Calculated properties

the reactant-side complex (gas-phase oxidative addition, MoCl₄ + N₂H₄ → Mo(NH₂)₂Cl₄) (spin triplet) was studied in ωB97M-V//ωB97X-D3(BJ) (remark: not checked against measurements), where its enthalpy relative to the separated reactants at 298 K equals -118.4 kJ/mol.